First-principles data

With DFT (LDA), we obtain for TaVF (space group Cm, #8) (+1% (001) biaxial strain) a volume of 13.1 Å³/atom.
With DFT-PBEsol, we obtain for dirubidium telluride (space group P6_3/mmc, #194) a volume of 41.1 Å³/atom.